DFT results

With r²SCAN + a Boltzmann size-effect model, we obtain for Rh2P in Fm-3m (averaged over orientations, single crystal with fully diffuse surfaces) (remark: not checked against measurements; its bulk resistivity comes from a calculation that missed its lab check) a thin-film resistivity at 295 K (5 nm thick) of 11.9 μΩ cm, a thin-film resistivity at 295 K (10 nm thick) of 8.21 μΩ cm, a thin-film resistivity at 295 K (20 nm thick) of 6.10 μΩ cm and a thin-film resistivity at 295 K (50 nm thick) of 4.72 μΩ cm.
With r²SCAN + a Boltzmann size-effect model, we obtain for cubic Au3Cd in #221 ((110) surface orientation, [001] transport direction, no grain boundaries, purely diffuse surface scattering) (remark: not checked against measurements; its bulk resistivity comes from a calculation that missed its lab check) a thin-film resistivity at 295 K (5 nm thick) of 15.7 μΩ cm, a thin-film resistivity at 295 K (10 nm thick) of 10.9 μΩ cm and a thin-film resistivity at 295 K (20 nm thick) of 8.44 μΩ cm.
Calculations on MnP-type PdSi in Pnma ((001) top surface, current in that plane and perpendicular to [010], single crystal with fully diffuse surfaces) with r²SCAN + a Boltzmann size-effect model (remark: not checked against measurements; its bulk resistivity comes from a calculation that missed its lab check) yield a thin-film resistivity at 295 K (5 nm thick) of 17.4 μΩ cm, a thin-film resistivity at 295 K (10 nm thick) of 14.9 μΩ cm and a thin-film resistivity at 295 K (20 nm thick) of 13.5 μΩ cm.
With r²SCAN + a Boltzmann size-effect model, we obtain for gold ((001) surface orientation, [110] transport direction, no grain boundaries, purely diffuse surface scattering) a thin-film resistivity at 295 K (5 nm thick) of 8.67 μΩ cm, a thin-film resistivity at 295 K (10 nm thick) of 6.25 μΩ cm and a thin-film resistivity at 295 K (20 nm thick) of 4.72 μΩ cm.
With r²SCAN + a Boltzmann size-effect model, we obtain for TaPd2 in Immm ((001) top surface, current along [100], single crystal with fully diffuse surfaces) (remark: not checked against measurements; its bulk resistivity comes from a calculation that missed its lab check) a thin-film resistivity at 295 K (5 nm thick) of 16.7 μΩ cm, a thin-film resistivity at 295 K (10 nm thick) of 14.9 μΩ cm and a thin-film resistivity at 295 K (20 nm thick) of 13.9 μΩ cm.
With r²SCAN + a Boltzmann size-effect model, we obtain for cuprostibite (dicopper antimonide) (Fuchs–Sondheimer p = 0, no grain-boundary scattering, averaged over orientations) (remark: not checked against measurements; its bulk resistivity comes from a calculation that missed its lab check) a thin-film resistivity at 295 K (5 nm thick) of 20.5 μΩ cm, a thin-film resistivity at 295 K (10 nm thick) of 15.2 μΩ cm, a thin-film resistivity at 295 K (20 nm thick) of 12.3 μΩ cm and a thin-film resistivity at 295 K (50 nm thick) of 10.5 μΩ cm.
With r²SCAN + a Boltzmann size-effect model, we obtain for orthorhombic lutetium monosilicide in #63 ((110) surface orientation, [001] transport direction, no grain boundaries, purely diffuse surface scattering) (remark: not checked against measurements; its bulk resistivity comes from a calculation that missed its lab check) a thin-film resistivity at 295 K (5 nm thick) of 12.7 μΩ cm, a thin-film resistivity at 295 K (10 nm thick) of 10.9 μΩ cm and a thin-film resistivity at 295 K (20 nm thick) of 10.0 μΩ cm.
Calculations on tetragonal YCu2Si2 in #139 ((111) surface orientation, [1-10] transport direction, no grain boundaries, purely diffuse surface scattering) with r²SCAN + a Boltzmann size-effect model (remark: not checked against measurements; its bulk resistivity comes from a calculation that missed its lab check) yield a thin-film resistivity at 295 K (5 nm thick) of 22.1 μΩ cm, a thin-film resistivity at 295 K (10 nm thick) of 16.3 μΩ cm and a thin-film resistivity at 295 K (20 nm thick) of 13.1 μΩ cm.
With r²SCAN + a Boltzmann size-effect model, we obtain for Y2Rh3Ge in R-3m ((11-20) top surface, current in that plane and perpendicular to [1-10-1], single crystal with fully diffuse surfaces) (remark: not checked against measurements; its bulk resistivity comes from a calculation that missed its lab check) a thin-film resistivity at 295 K (5 nm thick) of 41.6 μΩ cm, a thin-film resistivity at 295 K (10 nm thick) of 36.1 μΩ cm and a thin-film resistivity at 295 K (20 nm thick) of 33.2 μΩ cm.
Calculations on CsCl-type RhBe ((111) surface orientation, [10-1] transport direction, no grain boundaries, purely diffuse surface scattering) with r²SCAN + a Boltzmann size-effect model (remark: not checked against measurements; its bulk resistivity comes from a calculation that missed its lab check) yield a thin-film resistivity at 295 K (5 nm thick) of 11.5 μΩ cm, a thin-film resistivity at 295 K (10 nm thick) of 8.80 μΩ cm and a thin-film resistivity at 295 K (20 nm thick) of 7.33 μΩ cm.
Calculations on Au2TiAl in Fm-3m ((111) top surface, current along [10-1], single crystal with fully diffuse surfaces) with RPBE + a Boltzmann size-effect model (remark: not checked against measurements; its bulk resistivity comes from a calculation that missed its lab check; the lattice has imaginary phonons at 295 K in one or more functionals) yield a thin-film resistivity at 295 K (5 nm thick) of 65.7 μΩ cm, a thin-film resistivity at 295 K (10 nm thick) of 58.0 μΩ cm and a thin-film resistivity at 295 K (20 nm thick) of 54.6 μΩ cm.
With r²SCAN + a Boltzmann size-effect model, we obtain for MnP-type rhodium silicide ((111)-oriented single crystal, current in the (111) plane at 90° to [1-10], completely diffuse boundary scattering at the surfaces) (remark: not checked against measurements; its bulk resistivity comes from a calculation that missed its lab check) a thin-film resistivity at 295 K (5 nm thick) of 109 μΩ cm, a thin-film resistivity at 295 K (10 nm thick) of 88.8 μΩ cm and a thin-film resistivity at 295 K (20 nm thick) of 78.8 μΩ cm.
Calculations on Heusler Ni2HfAl (Fuchs–Sondheimer p = 0, no grain-boundary scattering, averaged over orientations) with r²SCAN+SOC + a Boltzmann size-effect model (remark: not checked against measurements; its bulk resistivity comes from a calculation that missed its lab check) yield a thin-film resistivity at 295 K (5 nm thick) of 50.2 μΩ cm, a thin-film resistivity at 295 K (10 nm thick) of 44.3 μΩ cm, a thin-film resistivity at 295 K (20 nm thick) of 41.6 μΩ cm and a thin-film resistivity at 295 K (50 nm thick) of 40.1 μΩ cm.
Calculations on 211 MAX phase Ta2AlC ((11-20)-oriented single crystal, current in the (11-20) plane at 90° to [1-100], completely diffuse boundary scattering at the surfaces) with r²SCAN + a Boltzmann size-effect model (remark: not checked against measurements; its bulk resistivity comes from a calculation that missed its lab check) yield a thin-film resistivity at 295 K (5 nm thick) of 102 μΩ cm, a thin-film resistivity at 295 K (10 nm thick) of 78.4 μΩ cm and a thin-film resistivity at 295 K (20 nm thick) of 64.9 μΩ cm.
Calculations on tetragonal calcium nickel nitride in #131 ((111)-oriented single crystal, current in the (111) plane at 90° to [1-10], completely diffuse boundary scattering at the surfaces) with r²SCAN + a Boltzmann size-effect model (remark: not checked against measurements; its bulk resistivity comes from a calculation that missed its lab check) yield a thin-film resistivity at 295 K (5 nm thick) of 546 μΩ cm, a thin-film resistivity at 295 K (10 nm thick) of 337 μΩ cm and a thin-film resistivity at 295 K (20 nm thick) of 221 μΩ cm.
Calculations on orthorhombic zirconium disilicide in #63 ((001)-oriented single crystal, current in the (001) plane at 90° to [100], completely diffuse boundary scattering at the surfaces) with r²SCAN + a Boltzmann size-effect model (remark: not checked against measurements; its bulk resistivity comes from a calculation that missed its lab check) yield a thin-film resistivity at 295 K (5 nm thick) of 76.1 μΩ cm, a thin-film resistivity at 295 K (10 nm thick) of 56.5 μΩ cm and a thin-film resistivity at 295 K (20 nm thick) of 45.3 μΩ cm.
Calculations on Ni2ScAl in Fm-3m ((111) top surface, current in that plane and perpendicular to [10-1], single crystal with fully diffuse surfaces) with r²SCAN + a Boltzmann size-effect model (remark: not checked against measurements; its bulk resistivity comes from a calculation that missed its lab check) yield a thin-film resistivity at 295 K (5 nm thick) of 28.2 μΩ cm, a thin-film resistivity at 295 K (10 nm thick) of 20.4 μΩ cm and a thin-film resistivity at 295 K (20 nm thick) of 16.7 μΩ cm.
With r²SCAN + a Boltzmann size-effect model, we obtain for anti-post-perovskite V3PN ((111)-oriented single crystal, current in the (111) plane at 90° to [1-10], completely diffuse boundary scattering at the surfaces) (remark: not checked against measurements; its bulk resistivity comes from a calculation that missed its lab check; the mean free path is too short for Boltzmann transport to be reliable) a thin-film resistivity at 295 K (5 nm thick) of 62.7 μΩ cm, a thin-film resistivity at 295 K (10 nm thick) of 57.6 μΩ cm and a thin-film resistivity at 295 K (20 nm thick) of 55.2 μΩ cm.
Calculations on tetragonal Ru2Al3 in #139 (Fuchs–Sondheimer p = 0, no grain-boundary scattering, averaged over orientations) with PBEsol + a Boltzmann size-effect model (remark: not checked against measurements; its bulk resistivity comes from a calculation that missed its lab check) yield a thin-film resistivity at 295 K (5 nm thick) of 31.3 μΩ cm, a thin-film resistivity at 295 K (10 nm thick) of 22.2 μΩ cm, a thin-film resistivity at 295 K (20 nm thick) of 17.1 μΩ cm and a thin-film resistivity at 295 K (50 nm thick) of 13.8 μΩ cm.
With r²SCAN + a Boltzmann size-effect model, we obtain for tetragonal Ta2Be in #140 ((001) surface orientation, [100] transport direction, no grain boundaries, purely diffuse surface scattering) (remark: not checked against measurements; its bulk resistivity comes from a calculation that missed its lab check) a thin-film resistivity at 295 K (5 nm thick) of 50.3 μΩ cm, a thin-film resistivity at 295 K (10 nm thick) of 43.0 μΩ cm and a thin-film resistivity at 295 K (20 nm thick) of 39.4 μΩ cm.
With r²SCAN + a Boltzmann size-effect model, we obtain for Ir2P in Fm-3m ((001) top surface, current in that plane and perpendicular to [110], single crystal with fully diffuse surfaces) (remark: not checked against measurements; its bulk resistivity comes from a calculation that missed its lab check; the lattice has imaginary phonons at 295 K in one or more functionals) a thin-film resistivity at 295 K (5 nm thick) of 10.8 μΩ cm, a thin-film resistivity at 295 K (10 nm thick) of 7.48 μΩ cm and a thin-film resistivity at 295 K (20 nm thick) of 5.62 μΩ cm.
Calculations on V2B3 in Cmcm ((001) top surface, current in that plane and perpendicular to [100], single crystal with fully diffuse surfaces) with r²SCAN + a Boltzmann size-effect model (remark: not checked against measurements; its bulk resistivity comes from a calculation that missed its lab check) yield a thin-film resistivity at 295 K (5 nm thick) of 30.1 μΩ cm, a thin-film resistivity at 295 K (10 nm thick) of 23.4 μΩ cm and a thin-film resistivity at 295 K (20 nm thick) of 19.8 μΩ cm.
Calculations on cubic Li2PtGa in #216 ((111) surface orientation, [10-1] transport direction, no grain boundaries, purely diffuse surface scattering) with r²SCAN + a Boltzmann size-effect model (remark: not checked against measurements; its bulk resistivity comes from a calculation that missed its lab check) yield a thin-film resistivity at 295 K (5 nm thick) of 16.0 μΩ cm, a thin-film resistivity at 295 K (10 nm thick) of 12.3 μΩ cm and a thin-film resistivity at 295 K (20 nm thick) of 10.4 μΩ cm.
With r²SCAN + a Boltzmann size-effect model, we obtain for cubic niobium carbide (Fuchs–Sondheimer p = 0, no grain-boundary scattering, averaged over orientations) (remark: not checked against measurements; its bulk resistivity comes from a calculation that missed its lab check) a thin-film resistivity at 295 K (5 nm thick) of 31.5 μΩ cm, a thin-film resistivity at 295 K (10 nm thick) of 27.8 μΩ cm, a thin-film resistivity at 295 K (20 nm thick) of 26.1 μΩ cm and a thin-film resistivity at 295 K (50 nm thick) of 25.1 μΩ cm.
With r²SCAN + a Boltzmann size-effect model, we obtain for ZrP in Fm-3m ((001) top surface, current along [110], single crystal with fully diffuse surfaces) (remark: not checked against measurements; its bulk resistivity comes from a calculation that missed its lab check) a thin-film resistivity at 295 K (5 nm thick) of 32.9 μΩ cm, a thin-film resistivity at 295 K (10 nm thick) of 30.3 μΩ cm and a thin-film resistivity at 295 K (20 nm thick) of 29.0 μΩ cm.
With PBEsol + a Boltzmann size-effect model, we obtain for hexagonal close-packed rhenium ((0001) surface orientation, [11-20] transport direction, no grain boundaries, purely diffuse surface scattering) (remark: the lattice has imaginary phonons at 295 K in one or more functionals) a thin-film resistivity at 295 K (5 nm thick) of 23.0 μΩ cm, a thin-film resistivity at 295 K (10 nm thick) of 18.4 μΩ cm and a thin-film resistivity at 295 K (20 nm thick) of 16.1 μΩ cm.
With PBEsol + a Boltzmann size-effect model, we obtain for B19 MoRh in #51 ((111)-oriented single crystal, current in the (111) plane at 90° to [1-10], completely diffuse boundary scattering at the surfaces) (remark: not checked against measurements; its bulk resistivity comes from a calculation that missed its lab check; the lattice has imaginary phonons at 295 K in one or more functionals) a thin-film resistivity at 295 K (5 nm thick) of 17.8 μΩ cm, a thin-film resistivity at 295 K (10 nm thick) of 14.4 μΩ cm and a thin-film resistivity at 295 K (20 nm thick) of 12.6 μΩ cm.
Calculations on 6R-calcium disilicide ((10-10)-oriented single crystal, current in the (10-10) plane at 90° to [-12-10], completely diffuse boundary scattering at the surfaces) with r²SCAN + a Boltzmann size-effect model (remark: not checked against measurements; its bulk resistivity comes from a calculation that missed its lab check) yield a thin-film resistivity at 295 K (5 nm thick) of 59.0 μΩ cm, a thin-film resistivity at 295 K (10 nm thick) of 44.4 μΩ cm and a thin-film resistivity at 295 K (20 nm thick) of 36.2 μΩ cm.
With r²SCAN + a Boltzmann size-effect model, we obtain for L10 PdCd ((100)-oriented single crystal, current in the (100) plane at 90° to [010], completely diffuse boundary scattering at the surfaces) (remark: not checked against measurements; its bulk resistivity comes from a calculation that missed its lab check) a thin-film resistivity at 295 K (5 nm thick) of 11.7 μΩ cm, a thin-film resistivity at 295 K (10 nm thick) of 7.22 μΩ cm and a thin-film resistivity at 295 K (20 nm thick) of 4.75 μΩ cm.
With r²SCAN + a Boltzmann size-effect model, we obtain for tetragonal tungsten disilicide ((110) surface orientation, [1-11] transport direction, no grain boundaries, purely diffuse surface scattering) (remark: not checked against measurements; its bulk resistivity comes from a calculation that missed its lab check) a thin-film resistivity at 295 K (5 nm thick) of 30.2 μΩ cm, a thin-film resistivity at 295 K (10 nm thick) of 21.3 μΩ cm and a thin-film resistivity at 295 K (20 nm thick) of 16.0 μΩ cm.
Calculations on cubic MgNi2Sn in #225 (Fuchs–Sondheimer p = 0, no grain-boundary scattering, averaged over orientations) with RPBE + a Boltzmann size-effect model (remark: not checked against measurements; its bulk resistivity comes from a calculation that missed its lab check) yield a thin-film resistivity at 295 K (5 nm thick) of 18.8 μΩ cm, a thin-film resistivity at 295 K (10 nm thick) of 14.5 μΩ cm, a thin-film resistivity at 295 K (20 nm thick) of 12.2 μΩ cm and a thin-film resistivity at 295 K (50 nm thick) of 10.7 μΩ cm.
Calculations on tetragonal Al4Ca in #139 (Fuchs–Sondheimer p = 0, no grain-boundary scattering, averaged over orientations) with PBEsol + a Boltzmann size-effect model (remark: not checked against measurements; its bulk resistivity comes from a calculation that missed its lab check) yield a thin-film resistivity at 295 K (5 nm thick) of 44.8 μΩ cm, a thin-film resistivity at 295 K (10 nm thick) of 35.1 μΩ cm, a thin-film resistivity at 295 K (20 nm thick) of 30.0 μΩ cm and a thin-film resistivity at 295 K (50 nm thick) of 27.1 μΩ cm.